1. V_As+O near the interface of Al2O3 and As-terminated GaAs(001), 0.7 Å into the GaAs from interface 1, the upper As-terminated (001) face of GaAs against Al2O3: DFT-HSE06 (remark: one site in one model; shallow levels aren't counted) q(EF = E_VBM), GaAs 1 e, thermodynamically stable charge state at EF = E_CBM in GaAs -1 e